surface-hydroxylated m-ZrO2(-111) (4.5 OH_br/nm²), surface Zr atom (bonded to 6 O; 1.4 Å below the adsorbate-free surface's top heavy atom) beside intact adsorbed acetone, adsorbed at a surface density of 0.75 × 10¹⁴ per cm² by PBEsol ΔSCF on r2SCAN+rVV10 geometries (remark: its lab check passed, but had no case like this; its calibration, in a metal, may not carry over; a bond of the surface opens; less sure for a transition metal in a compound) → BE(Zr 3d5/2) relative to E_vac of the surface prior to adsorption (single-line experimental calibration) 186.14 eV